| compound | space group | case | theory | remark | result |
|---|---|---|---|---|---|
| TiSnTe$_{4}$ | P2/m | - | rev-vdW-DF2 | - | ΔH$_{f}$ -0.38 eV/atom |
| Hg2Sb2Te5 | P-3m1 | -1% biaxial strain in the (0001) plane | LDA | - | computed electronic band gap 0.00 eV |
| CsCuO$_{2}$ | Cmcm | - | PBEsol | doubtful | directional harmonic mean hole mass ⟨1/m$_{h}$*⟩⁻¹ 3.643 m_0 |
| TiTaSiGe | Pmmn | -1.2% biaxial strain parallel to (100) | r²SCAN | - | V/N 15.5 Å³ per atom |
| alumotantite (AlTaO$_{4}$) | - | +1% biaxial strain parallel to (001) | HSE06 | - | computed min. direct gap 4.948 eV |
| fluorite-type CoSi2 | Fm-3m | +0.8% biaxial strain in the (001) plane | PET-MAD-S 1.6 (machine-learned potential) | - | wavenumber of the lowest-lying optical phonon at the Brillouin zone centre (negative if imaginary) 294.1 cm^-1 |
| ZrNbTi$_{2}$Si$_{4}$ | Pmm2 | - | PBEsol | - | V/N 15.3 Å³ per atom |
| InHF2 | P4/mmm | -1.5% biaxial strain in the (001) plane | HSE06@PBE | - | computed electronic band gap 2.36 eV |
| Ni2Cu3 | R-3m | - | r²SCAN | doubtful | max. atomic spin moment m$_{s}$ 0.367 μ_B |
| Pb5S2SeTe2 | I4mm | - | PBE | - | computed min. direct gap 0.677 eV |
| TaMoN2 | P-3m1 | - | PBEsol | - | ΔH$_{f}$ -0.86 eV/atom |
| TaO$_{2}$H | P4/mmm | - | HSE06@PBE | - | computed electronic band gap 2.79 eV |
| WMoN$_{2}$ | Imm2 | -1.6% biaxial strain parallel to (010) | r²SCAN | - | V/N 9.9 Å³ per atom |
| BaIn2Al2 | Imm2 | - | PBEsol | - | ΔH$_{f}$ -0.30 eV/atom |
| SrZrO$_{3}$ | P4/mbm | - | rigid-ion Morse (force field) | - | relative energy E$_{rel}$ (reference: Pm$\bar{3}$m structure) -14.67 meV per atom |
| La$_{2}$FeAlO$_{6}$ | P4/mmm | - | PET-OMat-S (machine-learned potential) | - | wavenumber of the lowest-lying optical phonon at the Brillouin zone centre (negative if imaginary) 73.92 cm^-1 |
| TiTe$_{2}$ | - | sheet | PBE | without LO-TO splitting | highest optical phonon frequency at Γ 262 cm^-1 |
| MgSnN$_{2}$ | R3m | constrained to the MgGeN$_{2}$ lattice | PBEsol | without LO-TO splitting | highest optical phonon frequency at Γ 767 cm^-1 |
| HfSiN$_{2}$O | Cm | - | MACE-MPA-0 (machine-learned potential) | - | ΔH$_{f}$ -1.88 eV/atom |
| CdI2-type MgI$_{2}$ | P$\bar{3}$m1 | - | PET-OMAD-S+D3(BJ) (machine-learned potential) | - | wavenumber of the lowest-lying optical phonon at the Brillouin zone centre (negative if imaginary) 68.77 cm^-1 |
| ScYN$_{2}$ | C2/m | - | LDA | - | ΔH$_{f}$ -2.15 eV/atom |
| In$_{3}$AlP$_{2}$As$_{2}$ | Cm | - | HSEsol | - | computed electronic band gap 1.03 eV |
| SrPbSn$_{2}$Se$_{6}$ | P4/mmm | - | PET-OMat-S (machine-learned potential) | - | ΔH$_{f}$ -0.39 eV/atom |
| Ga$_{2}$NP | P3m1 | - | RPBE | - | computed electronic band gap 0.00 eV |